Task: estimate the r2SCAN result for SiN2 (space group Pa-3) (-2% uniaxial strain along [111]).
Answer: atomic volume 7.2 Å³ per atom

Task: estimate the r2SCAN result for ZnHg4Se2Te3 (space group I-4m2).
Answer: ΔH$_f$ -0.28 eV/atom

Q: What does LDA+U give for ordered Cd$_{0.5}$Mg$_{0.5}$S$_{0.25}$Te$_{0.75}$ (space group #156)?
A: The computed E$_g$ is 1.02 eV.

Task: estimate the PET-MAD-S 1.6 (machine-learned potential) result for Zr$_3$Pt$_2$ (space group #164) (remark: doubtful: it relaxed to a cell whose proportions differ from the given one's by over 8%).
Answer: atomic volume 21.1 Å³ per atom